Computed values

Task: estimate the r²SCAN+rVV10 result for a neutral Fe-on-Ge antisite in Hf6FeGe2 [P31m] (27-atom cell, from the pure elements).
Answer: defect formation energy 2.79 eV

Q: What does hybrid DFT (HSE06) give for the (010) facet of WMoGe₄ [Cmmm, no. 65] (16.4 Å thick film)?
A: The electronic DOS in a window of about ±0.2 eV centered on the Fermi energy is 0.256 states/eV per atom.

Task: estimate the hybrid DFT (HSE06) result for the point defect v_{Mo}⁰ (site 5 of 5) in Mo₁₂PtSi₃ [Pmmm, no. 47] (32-atom supercell, elemental reference states) (remark: doubtful: it includes the strain energy of another functional's geometry).
Answer: defect formation energy 3.09 eV

Task: estimate the SevenNet-0 (machine-learned potential) result for IrPd8 [I4/mmm].
Answer: lowest q = 0 optical phonon frequency ν_opt (minus sign if imaginary) 77.68 cm-1

Q: What does HISS+SOC give for InGa₄NAs₄ [Cm, no. 8]?
A: The calculated E_gap is 0.49 eV.

Task: estimate the vdW-DF3-opt2 result for the (110) surface of Pt2Pd3Cu [P4/mmm] (5.8 Å film).
Answer: electronic DOS in a window of about ±0.2 eV centered on the Fermi energy 1.609 states/eV per atom

Q: What does DFT-PBEsol give for the point defect Si_{Ge} in Mg₂YCu₂Ge₂ [R-3m, no. 166] (sublattice concentration 1/14)?
A: The ΔE_sub is -0.01 eV.

Q: What does DFT (r2SCAN) give for Fe2S3N [Pm]?
A: The mixing energy relative to FeN₂ and FeS₂ in the Pnnm structure is 200.4 meV per atom, the VRH Poisson's ratio is 0.193, the longitudinal wave velocity of the polycrystalline aggregate is 8.072 km/s, the transverse sound velocity vt of the polycrystalline aggregate is 4.978 km/s and the Debye temperature ΘD from the average sound velocity is 712.1 K.

Task: estimate the DFT-PBEsol result for CeCu2In [Fm-3m].
Answer: electronic DOS in a window of about ±0.4 eV centered on the Fermi energy 2.056 states/eV per atom, spin polarization near the Fermi level 12.29 % and highest spin moment of any atom 0.122 μ_B
As measured, CeCu2In (Fm-3m) has an ordered moment of 0.1 μB (for Ce).

Task: estimate the DFT-PBEsol result for the (11-20) facet of CoNi [P-6m2, no. 187] (3.7 Å thick film).
Answer: net spin moment 1.33 μB/atom

Q: What does DFT (r2SCAN) give for a Na substitutional on Sc (site 1 of 2) in ScY₃O₆ [No. 148] (1 out of 4)?
A: The M_tot per cell is 2 μ_B and the highest spin moment of any atom is 0.200 μ_B.

Q: What does DFT (r2SCAN) give for the point defect Ti_{Sn} in NiAs-type SnCu [P6₃/mmc, no. 194] (sublattice concentration 1/16)?
A: The ΔE_sub is 0.66 eV.